- Ti₂As [Pnma], point defect Sn_As, 1/8 substitution: optB88-vdW (remark: doubtful: it includes the strain energy of another functional's geometry) substitution energy 2.08 eV
- BeAg2SiTe4 [I-4], Sn substituting for Si, 1 in 4: HLE17 calculated widest gap near the Fermi level 1.046 eV, calculated gap between filled and empty levels 1.046 eV
- ordered BaTe₀.₅Se₀.₅ [P4/mmm]: MS2 (remark: doubtful: it includes the strain energy of another functional's geometry) energy of mixing from BaTe and BaSe in the Pm-3m structure 33.34 meV/atom
- Cu3VS2Te2 [Cmm2], Ag substituting for Cu (site 2 of 2), 1 in 12: HSE06 (remark: doubtful: it includes the strain energy of another functional's geometry) substitution energy 0.44 eV
- BaLa₃, slab cut parallel to the (112̄0) plane, thickness ~11 Å, Sr replacing the outermost Ba atoms: HSE12s calculated band gap 0.00 eV
- Sc₃Au₂Al₃Zn [Cm]: r2SCAN+SOC energy of formation -0.71 eV/atom
- silver dicyanamide [Pnma], point defect Mo_Ag, 1/8 substitution: vdW-DF-C09 (remark: doubtful: it includes the strain energy of another functional's geometry) substitution energy 2.42 eV
- HfPo [P6₃/mmc], (112̄0)-oriented surface, 5.6-Å-thick slab: PBEsol work function 3.74 eV
- Al₆P₄AsSb [Pm]: SCAN+rVV10 calculated widest gap near the Fermi level 0.862 eV, calculated gap between filled and empty levels 0.862 eV
- ScIrGa₂, slab cut parallel to the (110) plane, about 8 Å thick, orientation given in the ordered crystal's axes, with hafnium in place of the outermost scandium: r2SCAN work function 3.77 eV
- Ba4S3O [P-43m]: BEEF-vdW transverse speed of sound in a polycrystal 1.179 km/s, elastic Debye temperature 117.6 K
- ordered Sn₀.₅Si₂.₅N₄ [Pm], neutral point defect V_N (site 4 of 8), 28-atom supercell, elemental reference states: r2SCAN defect formation energy 1.81 eV
- In₅Ga₃Te₂Se₆ [Cm], atomically thin sheet, 2-layer slab: rVV10 ionization energy 5.52 eV
- V₂MoTe₆ [C2/m], atomically thin sheet, layer count 1: TASK density of states within about 0.2 eV of the Fermi level 0.285 states/eV per atom
- Ni3GaC [R-3m]: r2SCAN lattice constant a 5.297 Å, lattice constant c 6.485 Å, density 8.149 g/cm³, mean distance to the nearest neighbour 2.028 Å, mean distance from C to its 6 nearest neighbours 1.873 Å
- Mo₄InGeC₂ [P6̄m2], (112̄0)-oriented surface, 4.7-Å-thick slab: PBEsol surface energy 2.30 J/m2
- iron monoaluminide [Imma], (001)-oriented surface, 12.2-Å-thick slab: r2SCAN+rVV10 surface energy 1.93 J/m2
- V₂Nb₂C₃Si [P3m1]: HSE06 density of states within about 0.4 eV of the Fermi level 0.420 states/eV per atom
- Mg₂Ta₂Ir₃ [R3̄m], neutral point defect V_Ir (11-fold site), 28-atom supercell, elemental reference states: HSE06 (remark: doubtful: it includes the strain energy of another functional's geometry) defect formation energy 3.70 eV
- Nb₈Pd, slab cut parallel to the (001) plane, roughly 14 Å in thickness, a {110} face of the cubic parent, outermost niobium substituted with tantalum: HISS+SOC density of states within about 0.2 eV of the Fermi level 0.820 states/eV per atom
- BaMo₂F₈ [Immm], neutral point defect V_F (site 1 of 3), 33-atom host supercell: r2SCAN (remark: not the ground state) calculated widest gap near the Fermi level 1.256 eV, calculated gap between filled and empty levels 1.256 eV
- Li2MgIn [Fm-3m], (110) surface, 7.0 Å film: rMS-RPBEl (remark: doubtful: it includes the strain energy of another functional's geometry) surface energy 0.71 J/m2
- Hf₃Ti₂In [Cmmm], (010)-oriented surface, 13.2-Å-thick slab: HSE06 work function 3.86 eV
- CrAl [Imma], neutral Al-on-Cr antisite, 36-atom cell, Al-rich: SCAN (remark: doubtful: it includes the strain energy of another functional's geometry) defect formation energy -0.65 eV